DFT results

[HSE06] Cs3IrF6 in C2/m, No. 12: calculated widest gap near the Fermi level = 4.497 eV, calculated gap between filled and empty levels = 4.497 eV
[PBE0] WTiO4 in P2_1, No. 4: calculated widest gap near the Fermi level = 2.694 eV
[HISS] 15R-silicon carbide, Mn-on-Si substitution (MnSi) (site 2 of 5), 1 in 20 (remark: doubtful): calculated widest gap near the Fermi level = 0.587 eV [experiment: undoped SiC (15R, R3m): band gap = 3.0 eV (indirect)]
[vdW-DF3-opt1] NaInP in C2/m, No. 12, neutral P self-interstitial (P_i), 36-atom cell: calculated widest gap near the Fermi level = 0.252 eV, calculated gap between filled and empty levels = 0.000 eV